{"compound": "amorphous oxide of In and Ga in the atomic ratio 1:1", "system": "In atom (bonded to 6 O; 2.46 Å from the defect) at an O vacancy (charge 0; the missing O was bonded to 1 In and 2 Ga; nearest metals Ga at 1.7 Å, Ga at 1.7 Å, In at 2.5 Å, In at 2.9 Å and Ga at 3.2 Å)", "method": "r2SCAN meta-GGA", "remark": "such values missed their lab check, which had only other elements; a learned potential made the glass", "quadrupole coupling C_Q of ¹¹⁵In [MHz]": -308, "field-gradient asymmetry η": 0.82}
{"compound": "amorphous oxide with a metal composition of In:Ga:Zn = 2:1:1", "system": "In atom (bonded to 6 O; 3.40 Å from the defect) at an O vacancy holding two H (charge 0; as two H on metals; the missing O was bonded to 1 In, 1 Ga and 2 Zn; nearest metals In at 1.9 Å, Ga at 2.0 Å, Zn at 2.1 Å, Zn at 2.2 Å and Zn at 3.6 Å)", "method": "r2SCAN meta-GGA", "remark": "such values missed their lab check, which had only other elements; a learned potential made the glass", "quadrupole coupling C_Q of ¹¹⁵In [MHz]": -314, "field-gradient asymmetry η": 0.79}
{"compound": "InGaZnO4 (amorphous)", "system": "In atom (bonded to 5 O; 3.83 Å from the defect) at interstitial H (charge -1; as a hydroxyl; nearest metals Zn at 2.4 Å, Ga at 2.4 Å, Zn at 2.7 Å, In at 3.1 Å and In at 3.3 Å)", "method": "HSE06 on r²SCAN geometries", "remark": "such values missed their lab check, which had only other elements; a learned potential made the glass; metals trap two of the electrons, and in HSE06 such forms are almost never as stable as charge +1; includes a lasting rearrangement of the glass; the sign means little, as η is near 1", "quadrupole coupling C_Q of ¹¹⁵In [MHz]": 128}
{"compound": "amorphous oxide of In and Ga in the atomic ratio 3:1", "system": "In atom (neighbours O at 2.17, 2.20, 2.23, 2.27, 2.30 and 2.39 Å; H at 1.97 Å; nearest metal In at 3.28 Å; 1.97 Å from the defect) at an O vacancy holding two H (charge 0; as two H on metals; the missing O was bonded to 3 In; nearest metals In at 1.9 Å, In at 2.1 Å, In at 2.1 Å, In at 3.7 Å and In at 3.7 Å)", "method": "HSE06 on r²SCAN geometries", "remark": "such values missed their lab check, which had only other elements; a learned potential made the glass", "quadrupole coupling C_Q of ¹¹⁵In [MHz]": 80, "field-gradient asymmetry η": 0.86}
{"compound": "amorphous oxide with a metal composition of In:Ga:Zn = 10:1:1", "system": "In atom (bonded to 5 O; 3.85 Å from the defect) at interstitial H (charge +1; as a hydroxyl; nearest metals In at 2.6 Å, In at 2.7 Å, In at 2.8 Å, Ga at 3.0 Å and In at 3.2 Å)", "method": "LAK on r²SCAN geometries", "remark": "such values missed their lab check, which had only other elements; a learned potential made the glass; the sign means little, as η is near 1", "quadrupole coupling C_Q of ¹¹⁵In [MHz]": 313}
{"compound": "amorphous oxide of In and Zn in the atomic ratio 2:1", "system": "In atom (bonded to 5 O; to 6 O without the defect; 2.10 Å from the defect) at an O vacancy holding one H (charge -1; as H on metal; the missing O was bonded to 3 In; nearest metals In at 1.5 Å, In at 2.1 Å, In at 2.4 Å, Zn at 2.4 Å and In at 3.6 Å)", "method": "HSE06 on r²SCAN geometries", "remark": "such values missed their lab check, which had only other elements; a learned potential made the glass; it may ionize in a larger cell; metals trap two of the electrons, and in HSE06 such forms are almost never as stable as charge +1; includes a lasting rearrangement of the glass", "quadrupole coupling C_Q of ¹¹⁵In [MHz]": -287}
{"compound": "amorphous oxide with a metal composition of In:Ga:Zn = 4:2:3", "system": "In atom (bonded to 5 O; to 6 O without the defect; 2.44 Å from the defect) at an O vacancy (charge +2; the missing O was bonded to 2 In and 1 Zn; nearest metals Zn at 2.0 Å, In at 2.4 Å, In at 2.6 Å, In at 3.1 Å and Zn at 3.1 Å)", "method": "r2SCAN meta-GGA", "remark": "such values missed their lab check, which had only other elements; a learned potential made the glass", "quadrupole coupling C_Q of ¹¹⁵In [MHz]": -120, "field-gradient asymmetry η": 0.72}
{"compound": "In2O3 (amorphous)", "system": "In atom (bonded to 5 O at 2.08 to 2.24 Å), defect-free, quenched sample 1", "method": "r2SCAN meta-GGA", "remark": "such values missed their lab check, which had only other elements; a learned potential made the glass; the sign means little, as η is near 1", "quadrupole coupling C_Q of ¹¹⁵In [MHz]": -269, "field-gradient asymmetry η": 0.97}
{"compound": "amorphous oxide of In and Zn in the atomic ratio 1:5", "system": "In atom (bonded to 5 O at 2.03 to 2.27 Å), defect-free, quenched sample 1", "method": "r2SCAN meta-GGA", "remark": "such values missed their lab check, which had only other elements; a learned potential made the glass", "quadrupole coupling C_Q of ¹¹⁵In [MHz]": -321, "field-gradient asymmetry η": 0.71}
{"compound": "amorphous oxide of In and Ga in the atomic ratio 2:1", "system": "In atom (bonded to 5 O at 2.02 to 2.22 Å), defect-free, quenched sample 1", "method": "r²SCAN with semicore states", "remark": "such values missed their lab check, which had only other elements; a learned potential made the glass", "quadrupole coupling C_Q of ¹¹⁵In [MHz]": 309}
{"compound": "amorphous In-Zn oxide (In:Zn = 5:1)", "system": "In atom (bonded to 5 O; to 4 O without the defect; 3.90 Å from the defect) at an O vacancy holding one H (charge +1; as H on metal; the missing O was bonded to 4 In; nearest metals In at 2.0 Å, In at 2.2 Å, In at 2.8 Å, In at 3.0 Å and In at 3.6 Å)", "method": "HSE06 on r²SCAN geometries", "remark": "such values missed their lab check, which had only other elements; a learned potential made the glass", "quadrupole coupling C_Q of ¹¹⁵In [MHz]": 124}
{"compound": "amorphous In-Ga-Zn oxide (In:Ga:Zn = 3:1:1)", "system": "In atom (bonded to 6 O; 2.60 Å from the defect) at interstitial H (charge +1; as a hydroxyl; nearest metals In at 2.6 Å, In at 2.6 Å, In at 2.8 Å, In at 2.9 Å and In at 3.1 Å)", "method": "r2SCAN meta-GGA", "remark": "such values missed their lab check, which had only other elements; a learned potential made the glass", "quadrupole coupling C_Q of ¹¹⁵In [MHz]": 142, "field-gradient asymmetry η": 0.71}
{"compound": "amorphous In-Ga-Zn oxide (In:Ga:Zn = 5:1:6)", "system": "In atom (bonded to 5 O; 3.74 Å from the defect) at an O vacancy (charge +2; the missing O was bonded to 1 In and 3 Zn; nearest metals Zn at 2.0 Å, In at 2.3 Å, Zn at 2.4 Å, Zn at 2.5 Å and In at 3.6 Å)", "method": "HSE06 on r²SCAN geometries", "remark": "such values missed their lab check, which had only other elements; a learned potential made the glass", "quadrupole coupling C_Q of ¹¹⁵In [MHz]": 108}
{"compound": "amorphous oxide with a metal composition of In:Ga:Zn = 1:1:2", "system": "In atom (bonded to 6 O; 2.61 Å from the defect) at interstitial H (charge +1; as a hydroxyl; nearest metals Zn at 2.6 Å, In at 2.6 Å, In at 2.8 Å, Zn at 2.8 Å and Ga at 3.0 Å)", "method": "r2SCAN meta-GGA", "remark": "such values missed their lab check, which had only other elements; a learned potential made the glass", "quadrupole coupling C_Q of ¹¹⁵In [MHz]": 127, "field-gradient asymmetry η": 0.25}
{"compound": "amorphous In-Ga-Zn oxide (In:Ga:Zn = 2:2:1)", "system": "In atom (bonded to 5 O and 1 H; to 5 O without the defect; 1.92 Å from the defect) at interstitial H (charge -1; as H on metal; nearest metals In at 1.9 Å, In at 1.9 Å, Zn at 3.0 Å, Ga at 3.3 Å and In at 3.4 Å)", "method": "HSE06 on r²SCAN geometries", "remark": "such values missed their lab check, which had only other elements; a learned potential made the glass; usually not the lowest form at this charge; the sign means little, as η is near 1", "quadrupole coupling C_Q of ¹¹⁵In [MHz]": -185}
{"compound": "amorphous oxide with a metal composition of In:Ga:Zn = 3:1:2", "system": "In atom (bonded to 6 O; 3.83 Å from the defect) at an O vacancy holding one H (charge -1; as H on metal; the missing O was bonded to 4 In; nearest metals In at 1.9 Å, In at 2.0 Å, In at 2.3 Å, In at 2.3 Å and Ga at 3.5 Å)", "method": "LAK on r²SCAN geometries", "remark": "such values missed their lab check, which had only other elements; a learned potential made the glass; metals trap two of the electrons, and in HSE06 such forms are almost never as stable as charge +1; the sign means little, as η is near 1", "quadrupole coupling C_Q of ¹¹⁵In [MHz]": 121}
{"compound": "amorphous oxide of In and Zn in the atomic ratio 1:1", "system": "In atom (bonded to 6 O at 2.11 to 2.26 Å), defect-free, quenched sample 2", "method": "HSE06 on r²SCAN geometries", "remark": "such values missed their lab check, which had only other elements; a learned potential made the glass", "quadrupole coupling C_Q of ¹¹⁵In [MHz]": -146}
{"compound": "amorphous In-Ga-Zn oxide (In:Ga:Zn = 5:1:3)", "system": "In atom (bonded to 6 O; 3.18 Å from the defect) at an O vacancy (charge 0; the missing O was bonded to 2 In and 1 Zn; nearest metals In at 1.4 Å, In at 2.1 Å, Zn at 2.2 Å, In at 3.2 Å and Zn at 3.3 Å)", "method": "HSE06 on r²SCAN geometries", "remark": "such values missed their lab check, which had only other elements; a learned potential made the glass", "quadrupole coupling C_Q of ¹¹⁵In [MHz]": -91}
{"compound": "amorphous oxide with a metal composition of In:Ga:Zn = 1:2:1", "system": "In atom (bonded to 6 O; 3.87 Å from the defect) at an O vacancy (charge +2; the missing O was bonded to 1 In and 2 Ga; nearest metals Ga at 2.1 Å, In at 2.4 Å, Ga at 2.5 Å, Ga at 3.2 Å and Ga at 3.4 Å)", "method": "r2SCAN meta-GGA", "remark": "such values missed their lab check, which had only other elements; a learned potential made the glass", "quadrupole coupling C_Q of ¹¹⁵In [MHz]": -316, "field-gradient asymmetry η": 0.13}